compound	space group	theory	result
Sc2Ni2Si	Immm	HSE06	N(E) within ~0.2 eV of E_F 0.499 states/eV per atom
K2LaRuO6	Fm-3m	PET-OMAD-S (machine-learned potential)	lowest Γ-point phonon frequency excluding acoustic modes (imaginary reported as negative) -70.81 cm^-1
CsRbTlInO4	P2/m	PBEsol	compression modulus 86 GPa
Zn2Al	C2/m	PBEsol	lowest Γ-point phonon frequency excluding acoustic modes (imaginary reported as negative) 65.86 cm^-1